DFT results

At the GGA-PBEsol level, MgAgBi (P4/nmm) (remark: without LO-TO splitting) shows a highest zone-center phonon of 186 cm⁻¹.